r²SCAN+rVV10//rev-vdW-DF2 predicts that the reaction OBO* → BO* + O* on Mo(110) (remark: the same calculation in rev-vdW-DF2 missed its lab check) has a transition-state energy relative to the adsorbed reactant of 0.55 eV.
PBEsol on rescaled r²SCAN geometries gives an unsupported 1.21-nm-thick nanosheet with (110) faces, made of cubic NiAl (space group No. 221) (6 atomic layers, with 8.6 H atoms/nm² adsorbed in an ordered layer on the top face) (remark: not checked against measurements) a [E(slab + n H) − E(slab) − (n/2) E(H$_2$)]/n without ZPE of -0.51 eV.
HSE06 on r²SCAN+rVV10 geometries predicts that sphalerite-structure GaN:(Zn,Hf) with 16.7 at.% Zn and 16.7 at.% Hf relative to all cations (stress-free, one quasi-random Ga32Zn8Hf8N48 cell) (remark: not checked against measurements) has a VBM position with the wurtzite VBM as zero, anion-aligned of -0.36 eV and a CBO with respect to the wurtzite phase (anion-aligned, positive if higher than in wurtzite) of -0.10 eV.
r²SCAN+rVV10 predicts that the etch step (*O)3SiF + H2O(g) + H2O(g) → (*O)2SiF(OH) + *OH + H2O(g) (H2O breaking the Si-O back bond, with a second H2O as the proton's relay) on α-cristobalite SiO$_2$ cut along the (101) plane and hydroxylated to 4.9 Q³ Si–OH groups per nm² (1.63 nm² cell) has a zero-point vibrational energy (ZPVE) correction to the barrier height from the adsorbed state of -0.04 eV, a change in zero-point energy from the separated reactants to the transition state of 0.15 eV, a change in zero-point energy on co-adsorption of the two molecules before they react of 0.19 eV and a ZPE(separated products) − ZPE(separated reactants) of 0.11 eV.
transition-state theory on ωB97M-V//r²SCAN+rVV10 predicts that the reaction N-H* + Si(nPr)(OMe)3 → N-Si(nPr)(OMe)2* + MeOH (Si(nPr)(OMe)3 = trimethoxy(propyl)silane) on NH$_2$/NH-terminated amorphous Si$_3$N$_4$ (4.3 NH$_2$/nm², 4.3 NH/nm²) (1.16 nm² cell, gas at 10 Pa) (remark: r2SCAN+rVV10 missed its lab check on sticking probabilities; its edge-sharing tetrahedra may be unusually reactive; one patch of a glass that a learned potential made; the slab has a lower form) has an Arrhenius parameter E$_a$ for the rate constant from the adsorbed state at 250 °C of 1.42 eV, a log10 k$_{fwd}$ (k$_{fwd}$ in s⁻¹, adsorbed reactant) at 250 °C of -2.7, a log10 of the rate constant of the reverse reaction in s⁻¹ at 250 °C of -1.0 and a log10 of the reactive sticking coefficient at 250 °C of -13.6.
scalar-relativistic r²SCAN gives a pair of neutral Co and Nb atoms in vacuum (lowest electronic state found, spin-unrestricted) a net unpaired electron count at an internuclear distance of 0.25 Å of 0.00, a net unpaired electron count at an internuclear distance of 0.3 Å of 0.00, a net unpaired electron count at an internuclear distance of 0.35 Å of 0.00, a net unpaired electron count at an internuclear distance of 0.4 Å of 0.00, a net unpaired electron count at an internuclear distance of 0.45 Å of 0.00 and a net unpaired electron count at an internuclear distance of 0.5 Å of 0.00.
r²SCAN molecular dynamics predicts that the recoil ejection of F from the surface of Cl/Si(111) (initially one Cl atop each surface Si) with 5.2 × 10¹⁴ cm⁻² of the Cl replaced by F (kick along the outward normal to the F atom, which has 1 F-Si bond to the surface and lies 0.45 Å below the highest atom, 1.15 nm² cell at 0 K, one trajectory after a recoil of 6.719 eV) has a force pulling the F atom back toward the surface at 6.86 fs of 4.20 eV/Å, a force pulling the F atom back toward the surface at 15.32 fs of 3.08 eV/Å, a force pulling the F atom back toward the surface at 24.36 fs of 2.26 eV/Å, a force pulling the F atom back toward the surface at 38.51 fs of 1.01 eV/Å and a force pulling the F atom back toward the surface at 56.6 fs of 0.40 eV/Å.
scalar-relativistic r²SCAN predicts that an isolated pair of neutral Nb and Mo atoms (lowest electronic state found) has an E$_{HOMO}$ at R = 0.7 Å of -2.23 eV, an E$_{HOMO}$ at R = 0.8 Å of -2.49 eV, an E$_{HOMO}$ at R = 0.9 Å of -2.78 eV, an E$_{HOMO}$ at R = 1 Å of -2.84 eV, an E$_{HOMO}$ at R = 1.1 Å of -2.85 eV and an E$_{HOMO}$ at R = 1.2 Å of -2.89 eV.
r2SCAN gives a Mg–C defect pair (Mg$_\text{Zr}$–C$_\text{O}$) in monoclinic ZrO$_2$ (charge +2, at a 3-fold site of O, C1 symmetry, local vibrational mode: the 2nd highest of 3, mainly a stretch of O-C) (remark: its lab check passed, but had no case like this) a vibrational frequency in the harmonic approximation of 1107 cm⁻¹, a harmonic vibrational wavenumber after ¹²C → ¹³C isotopic substitution of the defect's C of 1081 cm⁻¹ and a harmonic LVM frequency with one ¹⁶O located 1.34 Å from the defect C replaced by ¹⁸O of 1086 cm⁻¹.
r2SCAN predicts that the recoil ejection of TiO from the surface of initially bare TiN(100), then modified (N replaced by O: 1.4 per nm²) (kick along the outward normal to the group TiO as a whole with ligands that it shared with its neighbours, which has 4 Ti-N and 4 O-Ti bonds to the surface and whose Ti lies 0.20 Å below the highest atom, 0.71 nm² cell at 0 K) (remark: not checked against measurements) has a neutral TiO removal energy at frozen geometry of 12.49 eV.
LDA predicts that Be-doped wurtzite ZnO with Be on 16.7% of cation sites (stress-free, one quasi-random Zn40Be8O48 cell, single domain) (remark: the same calculation in r2SCAN+rVV10 missed its lab check) has a d33 of 8.9 pm/V, a d31 of -4.6 pm/V, a d15 of -10.4 pm/V and an effective d33,f of a film clamped by its substrate, along c of 4.64 pm/V.
PBEsol ΔSCF on HSE06 geometries gives a Si atom (bonded to 2 O at 1.65 to 1.68 Å and 2 Si at 2.42 to 2.61 Å; 2.5 Å from the defect's centre; 0.1 Å into the Si from the interface) at a Si vacancy (charge -1; spin moment 1 μB; 1.8 Å into the Si from the interface) in a stack of Si(001) with an overlayer of Si$_4$O$_5$N$_2$ (remark: atoms' shifts narrowly missed their lab check; one small model of the interface; the mean of any spin-split line; the frozen core made Si's shifts 12% too large in test molecules) a Si 2p XPS chemical shift from the mean binding energy inside the defect-free silicon of 1.93 eV.